We ran r²SCAN on HSE06 geometries on a substitutional Rh impurity at the Mg site (Rh(Mg)) in magnesium monoxide (charge 0, spin 1/2, about D4h symmetry) and found that its total spin-up minus spin-down population of the Mg atoms is 0.01 electrons, its total spin-up minus spin-down population of the O atoms is 0.21 electrons and its total spin-up minus spin-down population of the Rh atoms is 0.78 electrons.